Computed values

niobium(III) nitride (No. 187), Sn diffusion by exchange with a vacancy, on N's site, paired with a vacancy of N by optB86b-vdW on r2SCAN geometries (remark: the same calculation in r2SCAN missed its lab check; an upper bound) → activation energy of diffusion at a fixed vacancy concentration 3.20 eV